DFT results

intermetallic Ta₂Nb (P-3m1)
functional: v2-sregTM
optical reflectance for 589 nm light: 47.51 %
refractive index n (λ = 589 nm): 2.586
k (589 nm): 2.616
refractive index n (λ = 193 nm): 1.075
k (193 nm): 3.029

SrAu4In (F-43m), K substituting for Sr, 25% K
functional: WC
remark: doubtful: the k-mesh, or the interpolation on it, may be too coarse
optical reflectance for 589 nm light: 69.89 %
refractive index n (λ = 589 nm): 1.695
k (589 nm): 3.906